Calculated properties

Compound, Space group, System, Method, Remark, Result
Ni at the Σ9 (221)[1-10] symmetric tilt grain boundary in fcc Rh, -, "most stable site, one solute atom per 0.87 nm²", r2SCAN, -, shortest Ni-Rh distance from the solute 2.59 Å; Bader charge of the Ni solute 0.24 e; Hirshfeld magnetic moment of the Ni solute 0.74 μB; Voronoi volume of the Ni solute 13.2 Å³
wurtzite GaN with Zn on 6.25% of the cation sites and Mo on 2.08% of the cation sites, -, "stress-free, one quasi-random Ga44Zn3MoN48 cell, lowest unconstrained path found for polarization reversal in 48 formula units", r2SCAN+rVV10, not checked against measurements, switching barrier 110.1 meV per formula unit
polar o-ZrO₂ with 3.12% of the cations replaced by Zn and 1.56% of the O sites left vacant as compensation, -, "(111)-oriented film at 0% biaxial strain, single Zr₃₁ZnO₆₃ special quasirandom structure", r2SCAN, not checked against measurements, lattice constant a 5.287 Å; lattice constant b 5.072 Å; lattice constant c 5.107 Å
"one Re atom on an ideal, vacancy-free GaS ML membrane (freestanding)", -, -, RPBE on r2SCAN+rVV10 geometries, "not checked against measurements; may not be converged; the highest hop lies on one face, not in the crossing", barrier to pass through the sheet from its deepest site 3.72 eV
gaseous SbH2F, -, -, PBE0-D3(BJ), -, dipole moment 2.45 D; HOMO energy -7.88 eV; computed HOMO-LUMO gap 6.17 eV; zero-point energy 39.8 kJ/mol; standard entropy at 298 K 267 J/(mol K); harmonic wavenumber of the strongest infrared band 1945 cm-1
AlRh, #221, "neutral vacant aluminum site, Al chemical potential set to that of the pure element", RPBE on rescaled r2SCAN geometries, not checked against measurements, formation energy 1.80 eV
Mo, #229, "unsupported 0.45-nm-thick nanosheet with (110) faces, made, thickness 2 ML, temperature 300 K, current direction [11̄1̄]", PBEsol on rescaled r2SCAN geometries, not checked against measurements, ballistic conductance per width (Fermi level shifted by -0.2 eV) 10.1 G₀/nm; ballistic conductance per width (Fermi level shifted by -0.1 eV) 10.5 G₀/nm; ballistic conductance per width (Fermi level shifted by +0.1 eV) 10.8 G₀/nm; ballistic conductance per width (Fermi level shifted by +0.2 eV) 11.1 G₀/nm
Al(111) + 14.5 H/nm² (adsorbed on the bare surface), -, "removal of one surface atom as AlH(g), A = 0.83 nm² per surface cell", r2SCAN+rVV10, "not checked against measurements; a rebuilt layer, which a real surface needn't reach; an upper bound", "removal energy (at the easiest site found, with any ligands taken from the surface) 3.42 eV"